First-principles data

Calculations on a surface Ru atom (bonded to 9 Ru, and to C of the adsorbate; level with the adsorbate-free surface's top heavy atom; one of 6 alike) beside reacted GaMe3 (split into CH3Ga (on Ru) and 2 × CH3 (on Ru)) on Ru(0001) (clean surface) (coverage 0.99 × 10¹⁴ cm⁻²) with r²SCAN on r²SCAN+rVV10 geometries (remark: other products may be lower) yield a Bader atomic charge q(Ru) in the electronic ground state of 0.06 e, an atoms-in-molecules (AIM) charge on Ru with the core vacancy present and its charge counted of -0.22 e and a spread of initial-state Ru 3d5/2 binding-energy shifts over like sites (maximum minus minimum) of 0.05 eV.
With HSE06-D3(BJ)//r²SCAN+rVV10, we obtain for the reaction O-H* + O-SiMe2(NMe2)* → (O)2SiMe2* + HNMe2 (later ligand exchange; following O-H* + SiMe2(NMe2)2 → O-SiMe2(NMe2)* + HNMe2; the grafted Si is bonded to one O of the surface) on amorphous InGaZnO4 with an areal OH density of 6.9 groups/nm² (1.16 nm² simulation cell) (remark: not checked against measurements; one patch of a glass that a learned potential made) a ΔE_rxn (separated products, best site found) of 0.22 eV.
With GGA-PBEsol, we obtain for the band of the O-H stretch of OH bonded to Si (2 modes per cell) at the reacting site before the step O-H* + Si(nPr)Cl3 → O-Si(nPr)Cl2* + HCl on a-SiO2 with 4.1 surface OH sites per nm² (slab model with a cell area of 1.5 nm²) (remark: not checked against measurements; one small patch, and a learned potential made the glass) an I_IR per cell (E ⊥ surface) of 67 km/mol.
With r²SCAN+rVV10, we obtain for N2H4 adsorbed on Si(111), with one CH3 on each top Si atom (coverage 0.87 per nm², intact) a shortest nonbonded N···H distance between adsorbate N and surface H of 2.63 Å, a largest Δr(N–H) upon adsorption of 0.002 Å and a maximum change in N–N bond length upon adsorption of -0.001 Å.